[one-shot HSE06 on r2SCAN+rVV10 orbitals and geometries] free-standing (211) slab of antipolar orthorhombic (Pbca) Hf0.5Zr0.5O2 with 5 cation layers, indexed on a 10.0 × 5.2 × 5.1 Å cell, Hf and Zr in alternate planes, in-plane lattice relaxed, with areas as cut, bare (remark: not checked against measurements; the k-mesh can miss a band edge): ionisation potential referenced to the higher of the two faces' vacuum levels = 7.91 eV, ionisation energy I measured to the lower of the slab's two vacuum levels = 7.85 eV, electron affinity (EA) at the higher-vacuum-level face = 2.62 eV, lower-vacuum-level-side electron affinity = 2.56 eV, calculated E_gap (counting any surface states) = 5.29 eV